DFT results

The reaction O-H* + BuCN → O-(BuCN·H)* (BuCN = pentanenitrile) on a-Al2O3 slab with 7.2 surface OH per nm² (1.11 nm² of surface per supercell) was studied in optB88-vdW//r²SCAN+rVV10 (remark: not checked against measurements; one patch of a glass that a learned potential made; the slab has a lower form), where its reaction energy (from the separated reactants to the adsorbed products) equals -0.76 eV.

Within transition-state theory on rev-vdW-DF2//r²SCAN+rVV10, the reaction MoO2Cl2 → MoO2Cl* + Cl* at a full inhibitor layer of ethanol (bound by EtOH → C2H5O* + ½ H2; 5.9 per nm²), less one molecule per cell, on bare Mo(110) slab (1.54 nm² slab cell, gas phase at 10 Pa) (remark: not checked against measurements; an unconfirmed saddle; the product can fall back, so it assumes a further step that takes 1 s; the reference layer relaxed to a lower form; with estimated vibrations) is found to have a log10 of the net rate per site in s⁻¹, ignoring competing reactions (250 °C) of 0.7, a log10 of the net rate per site in s⁻¹, ignoring competing reactions (400 °C) of 0.6 and a log10 of the net rate per site in s⁻¹, ignoring competing reactions (550 °C) of 0.5.

Pbca Hf0.5Zr0.5O2 doped with 6.25% Sn on the cation sublattice plus 1.56% uncompensated vacancies on the O sublattice (unstressed, disorder represented by a single Hf15Zr15Sn2O63 quasirandom cell) was studied in r²SCAN+rVV10 (remark: not checked against measurements), where its energy relative to the polar Pca21 phase equals -10.2 meV per formula unit.

Within transition-state theory on r²SCAN+rVV10, the reaction [C4H7O2]* + Ru(EtCp)2 → EtCp* + [C4H7O2]Ru(EtCp) (Ru(EtCp)2 = bis(ethylcyclopentadienyl)ruthenium) at a full inhibitor layer of butanoic acid (bound by nPrCOOH + OH* → C4H7O2* + H2O; 3.4 per nm²), less one molecule per cell, on a-SiO2 slab with 4.1 surface OH per nm² (1.45 nm² slab cell, gas phase at 10 Pa) (remark: not checked against measurements; from a constrained structure, not a true saddle; one patch of a glass that a learned potential made; the slab has a lower form; with estimated vibrations) is found to have a log10 of the net rate per site in s⁻¹, ignoring competing reactions (150 °C) of -42.9, a log10 of the net rate per site in s⁻¹, ignoring competing reactions (250 °C) of -35.3 and a log10 of the net rate per site in s⁻¹, ignoring competing reactions (350 °C) of -30.1.

CaZrO3 in its perovskite form (P21/m phase, (001) film, biaxial strain of +1%) was studied in HSE06 on r²SCAN+rVV10 geometries (remark: not checked against measurements), where its calculated band gap equals 5.7 eV.

Within r²SCAN+rVV10, HF adsorbed on bare InAs(110) (coverage 0.64 per nm², intact) is found to have a deformation energy of the surface of 0.06 eV, a deformation energy of the adsorbate of 0.04 eV, an interaction energy of the deformed adsorbate and surface of -0.68 eV, a nonlocal dispersion term of the adsorption energy of -0.08 eV, a zero-point energy change on adsorption of 0.04 eV and a highest harmonic wavenumber of the adsorbate of 3247 cm-1.

the gas-phase reaction SnH2Br2 → SnH2Br + Br was studied in a collision-limit estimate on CCSD(T)//PBE0-D3(BJ) (remark: not checked against measurements), where its log10 of an upper bound on the high-pressure rate constant in s⁻¹ (200 °C) equals -18.8, its log10 of an upper bound on the high-pressure rate constant in s⁻¹ (300 °C) equals -12.6 and its log10 of an upper bound on the high-pressure rate constant in s⁻¹ (400 °C) equals -8.2.

the gas-phase dissociative electron attachment e⁻ + MoCp2Cl2 → MoCp2Cl⁻ + Cl was studied in PBE0-D3(BJ)//ωB97X-D3(BJ) (remark: not checked against measurements), where its thermochemical threshold energy at 0 K equals 1.84 eV.

Within PBEsol Born charges, the cell's unreacted Si-H bonds (7, held in place) around the step Cl* + H* → HCl(g) (at two bonded surface atoms (Si-Cl and Ge-H)) on otherwise H-covered Si(110) (1.3 nm² cell) (remark: not checked against measurements; rough, from few k-points) is found to have a summed infrared intensity of their stretches (before the step, field normal to the surface) of 47 km/mol.

The reaction Hacac → C5H7O2* + H* (Hacac = acetylacetone (enol)) on AlN(0001) with 0.75 ML NH2 + 0.25 ML NH3 on the surface Al atoms (1.00 nm² of surface per supercell) was studied in ωB97M-V//r²SCAN+rVV10 (remark: r2SCAN+rVV10 missed its lab check on barriers; from a constrained structure, not a true saddle; the polar slab has an unscreened field), where its activation barrier (from the adsorbed state) equals 0.55 eV and its transition-state energy (relative to the separated reactants) equals -0.14 eV.

Within RPBE//rev-vdW-DF2, the AlH(CH3)2Cl + CoCl → AlH(CH3)Cl + Co(CH3)Cl reaction with all species adsorbed on Al/Co-terminated CoAl(110) (remark: this method puts whole depositions too far uphill; the program warned about an electronic state) is found to have a reaction energy (each species adsorbed separately) of 0.05 eV.

A Ga atom (bonded to 5 O; 3.34 Å from the defect) at an O vacancy holding one H (charge +1; as H on metal; the missing O was bonded to 3 In and 1 Zn; nearest metals In at 2.1 Å, In at 2.3 Å, In at 2.4 Å, Zn at 2.4 Å and Zn at 3.0 Å) in amorphous InGaZnO4 was studied in r²SCAN (remark: such values missed their lab check; a learned potential made the glass), where its quadrupole coupling C_Q of ⁷¹Ga equals -21.8 MHz and its field-gradient asymmetry η equals 0.20.

Within r²SCAN, an O atom (bonded to 4 Zn at 1.94 to 2.06 Å) in amorphous indium gallium zinc oxide with an atomic ratio of In:Ga:Zn = 1:1:2 (sample 5, generated by quenching, no defect introduced) (remark: such values missed their lab check; a learned potential made the glass) is found to have a quadrupole coupling C_Q of ¹⁷O of 2.87 MHz and a field-gradient asymmetry η of 0.41.

Within r²SCAN, an O atom (bonded to 3 Ga; to 3 Ga and 1 Zn without the defect; 3.97 Å from the defect) at interstitial H (charge +1; as a hydroxyl; nearest metals Zn at 2.3 Å, Ga at 2.5 Å, In at 2.7 Å, Zn at 2.8 Å and Ga at 3.0 Å) in amorphous indium gallium zinc oxide with an atomic ratio of In:Ga:Zn = 1:2:1 (remark: such values missed their lab check; a learned potential made the glass; includes a lasting rearrangement of the glass) is found to have a quadrupole coupling C_Q of ¹⁷O of 6.04 MHz and a field-gradient asymmetry η of 0.12.

An O atom (bonded to 3 Ga; 2.76 Å from the defect) at an O vacancy holding one H (charge +1; as H on metal; the missing O was bonded to 2 Ga and 1 Zn; nearest metals Zn at 1.9 Å, Ga at 2.1 Å, Ga at 2.2 Å, Ga at 3.2 Å and Zn at 3.2 Å) in amorphous Ga-Zn oxide (Ga:Zn = 1:1) was studied in HSE06 on r²SCAN geometries (remark: such values missed their lab check; a learned potential made the glass), where its quadrupole coupling C_Q of ¹⁷O equals 6.53 MHz.

Decohesion between adjacent (111) planes in Cl1 Na1 (space group #225) (cleaved between atomic layers 1.62 Å apart, one surface Na-terminated and the other Cl-terminated) was studied in r²SCAN+rVV10 on r²SCAN geometries (remark: not checked against measurements; may depend on the slab's thickness; may be of another magnetic state), where its relaxed work of separation (both faces together, in the 1×1 cell) equals 3.66 J/m² and its rigid work of separation (both faces together, unrelaxed) equals 3.87 J/m².

Tungsten on the hafnium site (WHf) in ordered Hf0.5Zr0.5O2 (space group #7) (N↑ − N↓ equivalent to 0 μB at q = +2 and 1 μB at q = +1) was studied in r²SCAN, where its mass-weighted displacement ΔQ between the charge states (+2/+1) equals 1.74 amu^½ Å and its largest displacement of an atom between the charge states (+2/+1) equals 0.12 Å.

vacancy-compensated Sr-doped Pca2₁ ZrO2, Sr on 3.12% of cation sites and vacancies on 1.56% of O sites (film orientation (111), +3% biaxial strain, Zr31SrO63 simulation cell, one quasi-random structure) was studied in r²SCAN (remark: not checked against measurements), where its lattice constant a equals 5.361 Å, its lattice constant b equals 5.143 Å and its lattice constant c equals 5.164 Å.

the gas-phase ion-pair formation e⁻ + Mo(allyl)(CO) → Mo(CO)⁺ + allyl⁻ + e⁻ was studied in ωB97M-V//ωB97X-D3(BJ) (remark: not checked against measurements; unsure, as CCSD(T) disagrees; a ground state's spin is unsure), where its thermochemical threshold energy at 0 K equals 8.58 eV.

Within r²SCAN on r²SCAN+rVV10 geometries, a free-standing HfO2 slab (parent phase: polar orthorhombic Pca21, orientation: (100), cation layers: 6) (polar axis c, 1×2 cell, bare, doped with 2 N for O and 1 O vacancy per 51 Å² cell, dopants in the outermost cation layer) (remark: not checked against measurements; the doped film is only metastable) is found to have a solution energy (taking up NH3 and giving off H2O) of 2.910 eV per N and a change on doping in the vacuum-level step (face near the dopants minus far face) of -0.26 eV.

Within rev-vdW-DF2//r²SCAN+rVV10, an inhibitor layer of CF3COOH (bound by CF3COOH → C2OF3* + O* + ½ H2) on bare W(110) (1.48 nm² cell) (remark: r2SCAN+rVV10 missed its lab check on layers' densities and losses; the first product reacted further) is found to have a saturation coverage (until sites run out or further molecules gain over 2.0 eV less than the first) of 3.4 molecules per nm².

[Ni(HSO4)(H2O)5]⁺(aq) = [Ni(SO4)(H2O)5](aq) + H⁺(aq) (ligand, in any protonation state: sulfate) was studied in PBE0-D3(BJ)/SMD//B3LYP-D4 with 12 explicit outer waters (remark: the same calculation in ωB97M-V/SMD missed its lab check; the method's mean absolute error on like measurements is 2.2 log units), where its pKa at 25 °C equals -1.8.

Within r²SCAN+rVV10 on rescaled rev-vdW-DF2 geometries, substitutional S at a lattice site 1.9 Å below the ferromagnetic Co(0001) surface (remark: the same calculation in rev-vdW-DF2 missed its lab check on pure metals) is found to have a substitution energy (S taken from gaseous H2S minus H2, Co returned to ferromagnetic solid Co) of 0.86 eV and a segregation energy (from the like site 4.0 Å deep, negative if this site is favored) of 0.16 eV.

Within ωB97M-V//ωB97X-D3(BJ), gaseous Ti(OMe)2⁻ (doublet, anion of: dimethoxotitanium) is found to have an electronic energy of the quartet relative to the doublet of 0.70 eV.

Within ωB97X-D3(BJ), the product complex (PC) of HfI4(g) + SiCl(OSiH3)3(g) → HfClI3(g) + SiI(OSiH3)3(g) (singlet; second reactant: a molecular model of a chloride; surface modeled: silica) is found to have an entropy at 298 K and 1 bar relative to the separated reactants of -213.4 J/(mol K), a Hf-O distance (additional bond between the two reactants) of 2.32 Å, a Hf-O Mayer bond order (additional bond between the two reactants) of 0.27 and a total Hirshfeld charge on the first reactant's atoms of 0.06 e.

the reaction AlH(N(CH3)2)2* → AlH(N(CH3)2)* + N(CH3)2* on Al/Ni-terminated NiAl(110) was studied in rev-vdW-DF2 (remark: this method puts whole depositions too far uphill), where its reaction energy (each species adsorbed separately) equals 0.74 eV.

Within r²SCAN, Cl on C's site next to interstitial O in 4H-SiC (space group P63mc) (4H polytype, charge +3, C1 symmetry) (remark: the structure may be metastable in r2SCAN) is found to have a bond length O-C (at the defect) of 1.430 Å and a net spin moment of 0 μB.

gaseous IrF5⁺ (quartet, cation of: iridium pentafluoride) was studied in B2GP-PLYP-D3(BJ)//ωB97X-D3(BJ) (remark: the doublet is spin-contaminated, so the true gap may differ much), where its electronic energy of the doublet relative to the quartet equals 0.46 eV.

the gas-phase dissociation IrCl2 → IrCl + Cl was studied in ωB97M-V//ωB97X-D3(BJ) (remark: not checked against measurements), where its bond dissociation energy at 0 K equals 3.92 eV.

Within scalar-relativistic r²SCAN, an isolated pair of neutral F and Tc atoms (lowest electronic state found, head-on collision, by centre-of-mass energy) (remark: not checked against measurements) is found to have a distance of closest approach (at 300 eV) of 0.657 Å, a distance of closest approach (at 1000 eV) of 0.4581 Å and a distance of closest approach (at 3000 eV) of 0.2995 Å.

CaTiO3 (perovskite, 8 f.u. cell, 2 La in place of Ca, 2 Sc in place of Ti) (single SQS, zero stress, space group P1, pseudocubic axes with a ≤ b ≤ c) was studied in PBEsol on r²SCAN+rVV10 geometries (remark: not checked against measurements), where its mean Born effective charge of Ti along a equals 6.50 e, its mean Born effective charge of Ti along b equals 6.23 e, its mean Born effective charge of Ti along c equals 6.04 e, its mean Born effective charge of Sc along a equals 4.30 e, its mean Born effective charge of Sc along b equals 4.60 e and its mean Born effective charge of Sc along c equals 4.88 e.

The open [11-2] step on the (111) surface of Ni1 Si2 (fluorite structure, unreconstructed, terrace ending in a whole Si-Ni-Si layer, one layer high, from the vicinal (021) surface with terraces 3.8 Å wide, third lowest-energy edge termination in PBEsol at midway chemical potentials, whose least coordinated atom is Si with 4 neighbours, stoichiometric) was studied in LDA on rescaled PBEsol geometries (remark: such dipoles came out smaller than the few measured ones), where its step dipole moment per period (positive if it lowers the work function) equals -0.294 D.